{"formula": "pristine Mo(110) slab", "case": "band of the C-H stretch of CH3 bonded to two Mo and Pt (the 2nd highest in wavenumber of 3 such; one mode per cell) at the reacting site after the step Pt(MeCp)Me3 → Pt(MeCp)Me2* + Me*, 1.1 nm² cell", "xc": "GGA-PBEsol", "remark": "not checked against measurements; other bonds also changed, which the equation doesn't show; the product may have lower forms", "IIR per cell (E ⊥ surface) [km/mol]": 0.2}
{"formula": "α-cristobalite SiO2(101) with a single-silanol density of 4.9 nm⁻²", "case": "band of the bend of CH bonded to two C and Ru (the 5th highest in wavenumber of 6 such; 2 modes per cell) at the reacting site after the step O-H* + RuCpEt(CO)2 → O-Ru(C5H5)(CO)2* + C2H6, 1.6 nm² cell", "xc": "r²SCAN+rVV10", "remark": "not checked against measurements; the product may have lower forms", "IIR per cell (E ⊥ surface) [km/mol]": 4.4}
{"formula": "otherwise H-covered Ge(001)-2×1", "case": "band of the scissor of BH2 bonded to two Ge (one mode per cell) at the reacting site after the step B2H6(g) → BH3* + BH3(g) (at the two atoms of one dimer (bare Ge and bare Ge)), 2.6 nm² cell", "xc": "r²SCAN+rVV10", "remark": "not checked against measurements; the product may have lower forms", "IIR per cell (E ⊥ surface) [km/mol]": 28}
{"formula": "otherwise bare Si(001)(2×1) capped by a single Ge layer", "case": "band of the symmetric Si-H stretch of SiH2 bonded to two Ge (one mode per cell) at the reacting site before the step SiH2* → SiH* + H* (bridging neighbouring atoms of two dimers in one row (Ge and Ge)), 2.4 nm² cell", "xc": "GGA-PBEsol", "remark": "not checked against measurements", "IIR per cell (E ⊥ surface) [km/mol]": 20}
{"formula": "β-Si3N4(0001) with surface densities of 6.0 nm⁻² for NH2 and 6.0 nm⁻² for NH", "case": "band of the antisymmetric Si-N stretch of NH2 bonded to two Si (one mode per cell) at the reacting site before the step N-MoCl4* + NH3 → N-MoCl3(NH2)* + HCl (earlier: MoCl5 binds at N-H and loses Cl as HCl; one surface proton had also moved), 1.5 nm² cell", "xc": "GGA-PBEsol", "remark": "not checked against measurements; less sure, as it couples to atoms that were held", "IIR per cell (E ⊥ surface) [km/mol]": 0.4}
{"formula": "amorphous InGaZnO4 with 6.9 OH per nm²", "case": "band of the Zn-O stretch of O bonded to Ga, In and Zn (mixed with the In-O stretch of O bonded to Ga, In and Zn; skeletal bend at Ga bonded to five O; one mode per cell) at the reacting site before the step O-H* + O-ZnEt* → (O)2Zn* + C2H6 (earlier: ZnEt2 binds at O-H and loses Et as C2H6), 1.2 nm² cell", "xc": "GGA-PBEsol", "remark": "not checked against measurements; one small patch, and a learned potential made the glass", "IIR per cell (E ⊥ surface) [km/mol]": 87}
{"formula": "pristine Ru(0001) slab", "case": "band of the antisymmetric deformation of CH3 bonded to Si (mixed with the antisymmetric deformation of CH3 bonded to Ru and Si; 2 modes per cell) at the reacting site after the step SiHMe3 → SiMe3* + H*, 1.0 nm² cell", "xc": "rev-vdW-DF2", "remark": "not checked against measurements; the product may have lower forms", "IIR per cell (E ⊥ surface) [km/mol]": 0.4}
{"formula": "(0001)-oriented α-Al2O3 with a hydroxylated surface (15.3 bridging OH sites/nm²)", "case": "band of the bend of OH bonded to two Al (mixed with the rock of CH3 bonded to Si; the lower in wavenumber of 2 such; 2 modes per cell) at the reacting site before the step O-H* + O-SiMe2(NMe2)* → (O)2SiMe2* + HNMe2 (earlier: SiMe2(NMe2)2 binds at O-H and loses NMe2 as HNMe2), 1.4 nm² cell", "xc": "GGA-PBEsol", "remark": "not checked against measurements", "IIR per cell (E ⊥ surface) [km/mol]": 9.0}
{"formula": "a-HfO2 with 6.7 surface OH sites per nm²", "case": "band of the Hf-Cl stretch of Cl bonded to Hf (one mode per cell) at the reacting site after the step O-H* + O-HfCl3* → (O)2HfCl2* + HCl (earlier: HfCl4 binds at O-H and loses Cl as HCl), 1.2 nm² cell", "xc": "GGA-PBEsol", "remark": "not checked against measurements; one small patch, and a learned potential made the glass; the product may have lower forms; less sure, as it couples to atoms that were held", "IIR per cell (E ⊥ surface) [km/mol]": 14}
{"formula": "pristine Rh(111) slab", "case": "band of the antisymmetric Ru-C stretch of CH bonded to two C and Ru (mixed with the skeletal bend at CH bonded to two C and Ru; 2 modes per cell) at the reacting site after the step RuCp2 → Ru(C5H5)* + C5H5*, 1.0 nm² cell", "xc": "GGA-PBEsol", "remark": "not checked against measurements; the product may have lower forms", "IIR per cell (E ⊥ surface) [km/mol]": 0.0}
{"formula": "zinc-blende ZnS(110) slab bearing two intact H2S, one SH and one H for every three surface Zn atoms", "case": "band of the S-H stretch of hydrogen-bonded SH2 bonded to Zn (one mode per cell) at the reacting site before the step S-H* + SiMe3(NMe2) → S-SiMe3* + HNMe2, 1.2 nm² cell", "xc": "GGA-PBEsol", "remark": "not checked against measurements; rough, from few k-points", "infrared intensity per cell, sum of the two in-plane polarizations [km/mol]": 1900}
{"formula": "(2×2)-O/Ir(111), 0.25 ML in fcc hollow sites", "case": "band of the umbrella of CH3 bonded to Pt (the lower in wavenumber of 2 such; 2 modes per cell) at the reacting site after the step Pt(MeCp)Me3 → C9H15Pt* + H* (Pt(MeCp)Me3 dissociates at a C-H bond of the ring's methyl), 1.0 nm² cell", "xc": "r²SCAN+rVV10", "remark": "not checked against measurements; the product may have lower forms", "IIR per cell (E ⊥ surface) [km/mol]": 1.9}
{"formula": "hydroxylated MgO(111) at a bridging-OH coverage of 13.1 per nm²", "case": "band of the umbrella of CH3 bonded to N (6 modes per cell) at the reacting site after the step O-H* + Hf(NMe2)4 → O-Hf(NMe2)3* + HNMe2, 0.9 nm² cell", "xc": "GGA-PBEsol", "remark": "not checked against measurements; the product may have lower forms; rough, from few k-points", "infrared intensity per cell, sum of the two in-plane polarizations [km/mol]": 21}
{"formula": "Co(0001), with a full layer of H in fcc hollows", "case": "band of the up-and-down vibration of H bonded to three Co (mixed with the in-plane vibration of H bonded to three Co; 16 modes per cell), 0.8 nm² cell", "xc": "GGA-PBEsol", "remark": "not checked against measurements", "IIR per cell (E ⊥ surface) [km/mol]": 0.0}